Computed values

Crystal, Symmetry, Case, Theory, Remark, Result
Mo vacancy near the interface of amorphous HfO2 on monolayer MoS2, -, "z = 3.0 Å into the ML MoS2 from interface 1, site with 6 S nearest neighbours", r2SCAN+rVV10, one site in one model; one charge is only metastable; the carrier is trapped on other atoms nearby; not converged with the cell's size; the same calculation in HSE06 missed its lab check, transition level above valence band of monolayer MoS2 (-2/-3) 1.83 eV
RuCl4 + Zn(C2H5)2 → Ru(C2H5)Cl3 + Zn(C2H5)Cl (gas-phase ligand exchange), -, -, ωB97X-D3(BJ), a ground state's spin is unsure, reaction entropy at 298 K and 1 bar 7.7 J/(mol K); zero-point contribution to the reaction enthalpy 2.2 kJ/mol
(CH3)2NNH2* → CH3N(CH2)NH2* + H* on Ru(0001) already carrying 9.8 × 10¹⁴ O adatoms/cm², -, lateral cell area: 1.02 nm², harmonic transition-state theory on r2SCAN+rVV10//rev-vdW-DF2, "the same calculation in rev-vdW-DF2 missed its lab check on clean surfaces' barriers; any barrier to entering the layer is left out; may be too fast, as any rise to the separated fragments isn't counted", "log10 of the reaction probability per collision from the gas (300 °C, if the layer doesn't block it) 0.0"
beta-Ga2O3, C2/m, "C on O's site next to interstitial H, on the O site with 3 Ga neighbours at a mean 1.91 Å, net spin 1 μB at charge 0 and 0 μB at charge -1", DFT (r2SCAN), one charge is never the lowest (negative U); such energies were too low in their lab check, vertical emission energy if radiative (electron capture at charge 0) 0.27 eV; vertical photoionization energy (electron release from charge -1) 2.28 eV
the reaction SiH2Cl2* → SiHCl2* + H* on Si-terminated NbSi2(10-12) precovered with 3.9 N(CH3)2 per nm², -, 1.53 nm² cell, harmonic transition-state theory on r2SCAN+rVV10//rev-vdW-DF2, "the same calculation in rev-vdW-DF2 missed its lab check on clean surfaces' barriers; the surface itself rearranges; the layer rearranges into a higher form than its reference, and a lower one may exist; getting through the layer probably has a higher barrier", "log10 of the backward rate constant in s⁻¹ (300 °C, per site at unit coverages) 10.1; log10 of the reaction probability per collision from the gas (300 °C, if the layer doesn't block it) -2.0"
hydroxylated α-Al2O3(0001) (15.3 bridging OH/nm²), -, "C atom (in a molecule with no bond to the surface; bonded to 3 H and N; one of 6 alike) of intact adsorbed ZrCp(NMe2)3, coverage = 0.73/nm2", r2SCAN ΔSCF on r2SCAN+rVV10 geometries, not checked against measurements, core-level C 1s binding-energy shift (relative to C bonded to 3 H and N in gaseous ZrCp(NMe2)3) -1.22 eV; initial-state part of the C 1s shift (relative to C bonded to 3 H and N in gaseous ZrCp(NMe2)3) -0.33 eV; final-state (screening) part of the C 1s shift (relative to C bonded to 3 H and N in gaseous ZrCp(NMe2)3) -0.89 eV
clean C54-TiSi2(001), -, "Ti atom (in C9H24N3Ti; bonded to 3 N, and to 2 Si and Ti of the surface) of reacted Ti(NEtMe)4 (split into C9H24N3Ti (on Si and Ti) and C3H8N (on Ti)), coverage = 0.64/nm2", r2SCAN ΔSCF on r2SCAN+rVV10 geometries, "its lab check passed, but had no case like this; the thin slab distorts; the surface is metastable, as it has a lower form; its calibration, in a metal, may not carry over; other products may be lower; less sure for a transition metal in a compound", "core-level Ti 2p3/2 binding energy (from the Fermi level, calibrated to one measured line) 454.75 eV"
otherwise hydrogen-saturated 2×1 silicon (001) surface, -, "band of the umbrella of GeH3 bonded to Ge (one mode per cell) at the reacting site after the step Ge2H6(g) → Ge2H5* + H* (at the two atoms of one dimer (bare Ge and bare Ge)), A_cell = 2.4 nm²", DFT-PBEsol, "not checked against measurements; the product may have lower forms; rough, from few k-points", "infrared intensity (per cell, summed over both in-plane directions) 280 km/mol"
a-In-Ga-O (cation ratio In:Ga = 2:1), -, "In atom (bonded to 6 O; 3.85 Å from the defect) at an O vacancy holding one H (charge +1; as H on metal; the missing O was bonded to 2 In and 2 Ga; nearest metals Ga at 2.0 Å, In at 2.0 Å, In at 2.2 Å, Ga at 2.5 Å and Ga at 3.7 Å)", DFT (r2SCAN), "such values missed their lab check, which had only other elements; a learned potential made the glass", quadrupole coupling C_Q of ¹¹⁵In -154 MHz; field-gradient asymmetry η 0.75
amorphous oxide with a metal composition of In:Ga:Zn = 1:4:1, -, "O atom (bonded to 1 In and 2 Ga; 3.74 Å from the defect) at an O vacancy holding one H (charge -1; as H on metal; the missing O was bonded to 1 In and 2 Ga; nearest metals In at 1.8 Å, Ga at 1.8 Å, Ga at 2.4 Å, Ga at 3.2 Å and Ga at 3.3 Å)", DFT (r2SCAN), "such values missed their lab check; a learned potential made the glass; metals trap two of the electrons, and in HSE06 such forms are almost never as stable as charge +1", quadrupole coupling C_Q of ¹⁷O 5.00 MHz; field-gradient asymmetry η 0.23
zinc-blende Si0.5Ge0.5, -, "vacancy–Ga defect pair (V_Si–Ga_Si), an ordered alloy, charge 0, spin 1/2, about C1 symmetry, nucleus: Ge with 3 Si at 2.40 to 2.41 Å, with the most spin", DD-PBE0 on HSE06 geometries, -, net spin on the atom (in its Voronoi cell) 0.324 electrons
scission of surface-bound CCHCHCHCCC into surface-bound CCHCHCHC and C2 on the Al/Ru termination of RuAl(110), -, -, r2SCAN+rVV10//rev-vdW-DF2, the same calculation in rev-vdW-DF2 missed its lab check; the slab's lower magnetic state isn't used, activation barrier from the adsorbed reactant 0.67 eV
reaction Al(CH3)3* → Al(CH3)2* + CH3* on Al/Rh-terminated RhAl(110) precovered with 5.9 Cl per nm², -, lateral cell area: 1.01 nm², rev-vdW-DF2, "this method missed its lab check on clean surfaces' barriers; the layer rearranges into a higher form than its reference, and a lower one may exist", activation barrier from the adsorbed reactant 0.21 eV; reverse activation barrier from the separately adsorbed products 0.63 eV; energy of the transition state relative to the gas-phase reactant -0.69 eV
wurtzite AlN, "P63mc, hexagonal", "W atom occupying an Al lattice site, charge 0, spin 3/2, about Cs symmetry, nucleus: W with 4 N at 2.00 to 2.18 Å, part of the defect and with the most spin", hybrid DFT (HSE06), "transition-metal guests' couplings missed their lab check; the ground state is unsure; much of the isotropic part may be the PAW potential's error; the PAW potential made test molecules' isotropic parts too large; the orbital term is left out, and may be large; the isotropic part lacks core polarization; in a test radical the isotropic part was over 25% off the all-electron value", principal ¹⁸³W hyperfine value (smallest in size) 11.6 MHz; principal ¹⁸³W hyperfine value (middle in size) -42.6 MHz; principal ¹⁸³W hyperfine value (largest in size) -42.9 MHz
a-In-Ga-O (cation ratio In:Ga = 1:1), -, "O atom (bonded to 2 In and 1 Ga; to 3 In and 1 Ga without the defect; 3.31 Å from the defect) at interstitial H (charge +1; as a hydroxyl; nearest metals Ga at 2.5 Å, In at 2.6 Å, In at 2.9 Å, Ga at 3.1 Å and Ga at 3.2 Å)", LAK on r2SCAN geometries, "such values missed their lab check; a learned potential made the glass; the sign means little, as η is near 1", quadrupole coupling C_Q of ¹⁷O -3.89 MHz
OsAl, "Pm-3m, cubic", "tantalum impurity atoms dissolved, element-rich limits at μi = μi(pure element) or where a vacancy formation energy reaches zero, other compounds neglected", RPBE on r2SCAN geometries, the same calculation in r2SCAN missed its lab check, "equilibrium activation energy of diffusion by Al vacancies, from its most stable site (Os-rich) 6.71 eV; equilibrium activation energy of diffusion by Al vacancies, from its most stable site (Al-rich) 7.44 eV"